{"compound": "trigonal Br6CdCrK", "space_group": "P312", "method": "PBEsol", "largest spin moment on one atom [μB]": 2.877}
{"compound": "tetragonal CaNa2Se4Si", "space_group": "I-42m", "method": "MVS", "hole mass (harmonic mean over directions) [m_e]": 0.930}
{"compound": "trigonal Ge4Rh", "space_group": "P3_121", "method": "PBEsol", "shear modulus (Hill average) [GPa]": 49.01, "Young's modulus (Hill average) [GPa]": 128.3, "elastic constant C11 [GPa]": 166.6, "elastic constant C12 [GPa]": 83.88, "elastic constant C13 [GPa]": 77.27, "elastic constant C33 [GPa]": 202.0}
{"compound": "monoclinic B2Ga3N4Sb", "space_group": "Cm", "method": "r²SCAN", "density of states within about 0.2 eV of the Fermi level [states/eV per atom]": 0.098}
{"compound": "tetragonal FeLaSi", "space_group": "P4/nmm", "system": "-1.5% biaxial strain in the (100) plane", "method": "PBEsol", "volume [Å³ per atom]": 18.8}
{"compound": "monoclinic H8Pb8SeTe3", "space_group": "C2/m", "method": "HSE06", "calculated band gap [eV]": 0.00}
{"compound": "cubic Ba6O8Sn", "space_group": "Fm-3m", "system": "+3% biaxial strain in the (001) plane, other dimensions held", "method": "PBEsol", "calculated smallest direct gap [eV]": 1.422}
{"compound": "tetragonal CaPt3Y2", "space_group": "P4/mmm", "system": "on the lattice of CaSc2Pt3", "method": "r²SCAN", "mean distance to the nearest neighbour [Å]": 2.884, "mean distance from the Y site to its 8 nearest neighbours [Å]": 2.891}
{"compound": "monoclinic Cu2HgPbSeTe3", "space_group": "Cm", "method": "N12", "energy of formation [eV per atom]": -0.09}
{"compound": "ScIn3N4", "space_group": "Pm-3m", "method": "MS2", "volume [Å³ per atom]": 12.3}
{"compound": "cubic K2O6PoZr", "space_group": "Fm-3m", "method": "AM05", "longitudinal speed of sound in a polycrystal [km/s]": 6.569, "transverse speed of sound in a polycrystal [km/s]": 4.089, "elastic Debye temperature [K]": 552.3}
{"compound": "rhombohedral Al7As3Bi2P2", "space_group": "R3m", "system": "+1.6% biaxial strain in the (0001) plane", "method": "SG4", "calculated band gap [eV]": 0.00}
{"compound": "monoclinic Ge3Nb2Zr2", "space_group": "C2/m", "system": "+2.25% biaxial strain in the (001) plane", "method": "r²SCAN", "longest distance from Ge to its first shell of neighbours [Å]": 3.031, "strain normal to the (001) plane [%]": -1.343}
{"compound": "Sc3Ni2Hg", "space_group": "P4/mmm", "method": "BEEF-vdW", "calculated band gap [eV]": 0.00}
{"compound": "Ta4VMn5", "space_group": "P4/mmm", "system": "+2% biaxial strain in the (001) plane", "method": "HSE06", "calculated band gap [eV]": 0.00}
{"compound": "trigonal STaTe3Ti", "space_group": "P3m1", "method": "r²SCAN+rVV10", "density of states within about 0.2 eV of the Fermi level [states/eV per atom]": 0.614}
{"compound": "TiGeO4", "space_group": "P-4m2", "method": "LDA", "calculated band gap [eV]": 1.93}
{"compound": "tetragonal ordered RhIn0.2Al0.8", "space_group": "P4/mmm", "method": "HSE12s", "density of states within about 0.2 eV of the Fermi level [states/eV per atom]": 0.220}
{"compound": "Fe3Al", "space_group": "Fm-3m", "system": "-1% biaxial strain in the (111) plane", "method": "LDA", "remark": "doubtful", "magnetocrystalline anisotropy (positive for an easy axis) [meV/atom]": -0.006, "magnetocrystalline anisotropy per volume (positive for an easy axis) [MJ/m³]": -0.092, "orbital moment of the most magnetic element [μB]": 0.017, "energy relative to the unstrained cell [meV/atom]": 3.303, "mean in-plane stress, positive in tension [GPa]": -5.521, "expt.": "unstrained Fe3Al (D03, Fm-3m): magnetic anisotropy constant -0.008 MJ/m³ (300 K, ordered)"}
{"compound": "tetragonal CoNiPt6", "space_group": "I4/mmm", "method": "r²SCAN", "density of states within about 0.2 eV of the Fermi level [states/eV per atom]": 0.807, "spin polarisation near the Fermi level [%]": -37.65, "largest spin moment on one atom [μB]": 2.255}
{"compound": "rhombohedral Au2CuIn4", "space_group": "R-3m", "system": "on the lattice of Au2CuSn4", "method": "PBEsol", "density of states within about 0.2 eV of the Fermi level [states/eV per atom]": 0.390}
{"compound": "tetragonal Al4CoMnNi2", "space_group": "P4/mmm", "method": "r²SCAN", "energy of formation [eV per atom]": -0.49}
{"compound": "Cu2HfSSe2", "space_group": "C2/m", "method": "r²SCAN", "volume [Å³ per atom]": 20.2}
{"compound": "Cd2SeTe", "space_group": "R3m", "system": "on the lattice of Hg2SeTe", "method": "PET-OMat-S (machine-learned potential)", "shear modulus (Hill average) [GPa]": 14.62, "Young's modulus (Hill average) [GPa]": 38.42, "elastic constant C11 [GPa]": 56.96, "elastic constant C12 [GPa]": 23.97, "elastic constant C13 [GPa]": 21.40, "elastic constant C33 [GPa]": 61.94}
{"compound": "monoclinic Cu2Ni", "space_group": "C2/m", "system": "at 16 GPa", "method": "EAM (force field)", "volume [Å³ per atom]": 10.5}
{"compound": "tetragonal AgAsCdS4", "space_group": "I-4", "method": "PET-OMat-S+D3(BJ) (machine-learned potential)", "volume [Å³ per atom]": 24.4}
{"compound": "tetragonal Nb2SnTi", "space_group": "P4_2/mmc", "method": "LDA (VWN)", "density of states within about 0.2 eV of the Fermi level [states/eV per atom]": 1.597}
{"compound": "rhombohedral ordered ZnS0.5Se0.5", "space_group": "R3m", "system": "at 3 GPa", "method": "r²SCAN", "mean electron mass [electron masses]": 0.17}
{"compound": "trigonal Fe2MgO9Sr3", "space_group": "P-3m1", "system": "-3% biaxial strain in the (0001) plane", "method": "r²SCAN", "mean electron mass [electron masses]": 0.61}
{"compound": "tetragonal FeMn3Ti4", "space_group": "I4/mmm", "system": "+1.6% uniaxial strain along [001]", "method": "r²SCAN", "density of states within about 0.4 eV of the Fermi level [states/eV per atom]": 1.101, "energy relative to the unstrained cell [meV/atom]": 3.028, "uniaxial stress, positive in tension [GPa]": 4.646}
{"compound": "LaCdGa", "space_group": "P63/mmc", "method": "PET-OMat-S (machine-learned potential)", "energy of formation [eV per atom]": -0.49}
{"compound": "orthorhombic Ge2V", "space_group": "Fddd", "method": "PET-OMAD-S (machine-learned potential)", "bulk modulus [GPa]": 141}